{"formula": "InGaZnO4 quenched into the amorphous state at 3 K ps⁻¹", "case": "O atom (bonded to 1 In and 2 Ga; 2.59 Å from the defect) at an O vacancy holding one H (charge -1; as H on metal; the missing O was bonded to 2 Ga and 2 Zn; nearest metals Zn at 1.3 Å, Zn at 1.6 Å, Ga at 2.3 Å, In at 2.8 Å and Ga at 3.2 Å)", "xc": "r2SCAN meta-GGA", "remark": "such values missed their lab check; a learned potential made the glass; it may ionize in a larger cell; metals trap two of the electrons, and in HSE06 such forms are almost never as stable as charge +1", "¹⁷O quadrupolar coupling constant C_Q [MHz]": 4.94, "asymmetry ηQ of the quadrupole coupling tensor": 0.48}
{"formula": "amorphous In-Ga-Zn oxide (In:Ga:Zn = 2:1:3)", "case": "In atom (bonded to 6 O; 3.31 Å from the defect) at an O vacancy holding one H (charge +1; as H on metal; the missing O was bonded to 2 In and 1 Zn; nearest metals Zn at 1.8 Å, In at 2.0 Å, In at 2.3 Å, In at 3.3 Å and Zn at 3.5 Å)", "xc": "LAK on r2SCAN geometries", "remark": "such values missed their lab check, which had only other elements; a learned potential made the glass", "¹¹⁵In quadrupolar coupling constant C_Q [MHz]": -211}
{"formula": "α-Al2O3", "case": "Fe replacing Al (Fe_Al), defect density 1e20 cm-3, +2 charge state, 3 unpaired spins, electron-phonon scattering not included", "xc": "PBEsol (partly with r2SCAN force constants) + T-matrix and Boltzmann transport", "remark": "the same calculation in r2SCAN missed its lab check on dopants that give free carriers; the defect's scattering is probably a little low; leaves out scattering by the defect's spin or reorientation", "lattice thermal conductivity perpendicular to the c axis at 300 K [W m⁻¹ K⁻¹]": 30.9, "κL ∥ c at 300 K [W m⁻¹ K⁻¹]": 31.5}
{"formula": "BuOH adsorbed on amorphous Si3N4 with 4.3 NH2 and 4.3 NH per nm²", "case": "molecularly adsorbed at 0.86 per nm²", "xc": "HSE06-D3//r2SCAN+rVV10", "remark": "not checked against measurements; one small patch, and a learned potential made the glass; the surface is metastable, as it has a lower form", "adsorption energy (negative if bound) [eV]": -1.01}
{"formula": "CH4 adsorbed on α-cristobalite SiO2(101) with a mixed termination of 2.4 trimethylsiloxy and 2.4 OH nm⁻²", "case": "molecularly adsorbed at 0.61 per nm²", "xc": "r2SCAN+rVV10", "remark": "one of several forms of this termination", "nearest nonbonded approach of adsorbate H to surface H [Å]": 2.35, "largest Δr(C–H) upon adsorption [Å]": 0.002}
{"formula": "bare monoclinic-phase HfO2 (-111) substrate", "case": "surface Hf atom (bonded to 6 O, and to Br of the adsorbate; 1.3 Å below the adsorbate-free surface's top heavy atom) beside reacted HBr (split into Br (on Hf) and H (on O)), adsorption density 0.76 nm⁻²", "xc": "r2SCAN on r2SCAN+rVV10 geometries", "remark": "other products may be lower", "Bader atomic charge q(Hf) in the electronic ground state [e]": 2.61, "net Bader charge of the core-ionized hafnium atom, core-hole charge included [e]": 2.70}
{"formula": "Pt2Mo-type VNi2", "sg": "Immm, No. 71", "xc": "RPBE + Boltzmann transport", "remark": "the same calculation in r2SCAN missed its lab check", "electron-phonon resistivity at 295 K along [100] [uOhm cm]": 11.1, "b-axis phonon-limited resistivity at 295 K [uOhm cm]": 14.7, "c-axis phonon-limited resistivity at 295 K [uOhm cm]": 45.8, "average electrical resistivity over crystal directions at 295 K, phonon scattering only [uOhm cm]": 16.7}
{"formula": "diamond cubic Si", "sg": "Fd-3m, No. 227", "case": "vacancy-mediated Sb diffusion on the Si sublattice, path: the lowest for long-range travel, charge +1", "xc": "r2SCAN meta-GGA", "remark": "a rival form or path lies close; a doubtful electronic state; this method missed its lab check", "diffusion barrier at -1.5% volume change under isotropic (hydrostatic) strain [eV]": 1.003, "diffusion barrier for the most favourable orientation under uniaxial [110] loading, strain +1% [eV]": 0.997}
{"formula": "surface reaction NH3_ads → NH2_ads + H_ads on Mo(110) with 10.7 × 10¹⁴ cm⁻² of preadsorbed F", "case": "A = 1.12 nm²", "xc": "rev-vdW-DF2", "remark": "not checked against measurements; the layer has a lower arrangement that the search missed", "ΔrE for separately adsorbed species [eV]": -0.46}
{"formula": "gaseous GeH(GeH3)⁺", "case": "doublet, cation of: (germyl)hydridogermanium", "xc": "ωB97X-D3(BJ)", "distance between the central Ge atom and a coordinating H atom [Å]": 1.552, "separation between the germanium atoms [Å]": 2.500, "Ge-Ge-H angle (at the central atom) [degrees]": 119}
{"formula": "wet-etch step in which aqueous NH2O⁻ cleaves the SiC or SiCO model cluster Si(OH)3-CH2SiH3 at the Si-C bond", "case": "with 3 extra explicit water molecules and 1 M etchant, via an associative route", "xc": "ωB97M-V/C-PCM//B3LYP-D4", "remark": "this method missed its lab check; the change with temperature is unreliable; B3LYP-D4 and ωB97M-V disagree, so the saddle may be misplaced", "log10 of the pseudo-first-order Eyring rate constant per bond in s⁻¹ at 80 °C and 1 mol/L etchant": -5.8}
{"formula": "thermal atomic layer deposition of RhSi from RhCl3 and then SiH4 on the silicon-terminated RhSi(011) surface (MnP structure, b < a < c)", "case": "doses: 10 Pa for 2 s then 100 Pa for 10 s, with 5 s purges", "xc": "a mean-field microkinetic model on optB88-vdW//rev-vdW-DF2 (worse than guessing on published processes)", "remark": "this model missed its lab check; growth from the precursor alone may be false; some by-products' volatility is assumed; saturation is unsure, as dense layers rebuild the surface; unlimited, CVD-like growth from an endless supply of gas; the amount may depend on the film's assumed reach", "net per-cycle Rh growth at 200 °C [atoms/nm²]": 18, "net per-cycle Si growth at 200 °C [atoms/nm²]": 24}
{"formula": "ReO3(OH) → ReO2(OH) + O (gas phase)", "xc": "ωB97M-V//ωB97X-D3(BJ)", "remark": "not checked against measurements", "bond cleavage energy at 0 K [eV]": 5.63}
{"formula": "Σ97 (940)[001] symmetric tilt grain boundary in fcc Cu", "xc": "RPBE", "remark": "not checked against measurements", "work of separation into two free surfaces [J/m²]": 1.93}
{"formula": "corundum-type Ga2O3", "case": "B replacing Ga (B_Ga), uncharged defect, boron relaxed away from the ideal site", "xc": "DFT (PBEsol)", "B self-force constant along the softest principal axis [eV/Å²]": 13.1, "on-site IFC of B (intermediate axis) [eV/Å²]": 38.9, "largest eigenvalue of the on-site force-constant matrix of B [eV/Å²]": 38.9}
{"formula": "cubic diamond (C)", "case": "substitutional Te (Te_C), net charge -1 e, 1 unpaired e⁻, Te relaxed away from the ideal site, free-carrier scattering not included", "xc": "PBEsol (partly with r2SCAN force constants) + T-matrix and Boltzmann transport", "remark": "the same calculation in r2SCAN missed its lab check on dopants that give free carriers; leaves out scattering by the defect's spin or reorientation; from a small supercell, whose images affect the defect strongly", "defect density threshold for 10% suppression of κph at T = 300 K [cm^-3]": 6.6e+17, "defect density threshold for 50% suppression of κph at T = 300 K [cm^-3]": 9.2e+18}